Simulation summary

[hybrid DFT (HSE06)] CoPdSb₂ (space group P3̄m1, no. 164), (101̄0) face, 10.3 Å thick: density of states within about 0.2 eV of the Fermi level = 0.331 states/eV per atom
[hybrid DFT (HSE06)] dichromium boride (space group I4/mcm, no. 140), (101) face, 6.5 Å thick: density of states within about 0.2 eV of the Fermi level = 0.503 states/eV per atom
[DFT (PBEsol)] Rh₃PtTe₈ (space group C2/m, no. 12), neutral boron at an interstitial site, 36-atom supercell, elemental reference states: formation energy = 1.61 eV
[DFT (LDA)] ordered NaCl₀.₈Br₀.₂ (space group C2/m, no. 12), (110) face, 15.1 Å thick: calculated band gap = 4.08 eV